AgAsO4Zn (#82) by HLE16 -> electron band mass 0.50 m_e
MoPt2-type Ni2V by HSE06 -> N(E) within ~0.2 eV of E_F 0.584 states/eV per atom, Fermi-surface average of v_F 5.136 10⁵ m/s
Ta4W (#166), -4.5% [11-20] uniaxial strain by PBEsol (remark: without LO-TO splitting) -> highest phonon wavenumber at q = 0 (without LO–TO splitting) 183 cm-1
WMo3Se8 (P-6m2), +0.75% uniaxial strain along [11-20] by r2SCAN+D3(BJ) -> average volume per atom 21 Å3/atom